Computed values

WC gives Al<sub>2</sub>CoNb in No. 123 (remark: doubtful) a spin polarization near the Fermi level of -18.70 % and a largest atomic spin magnetic moment of 0.438 μ_B.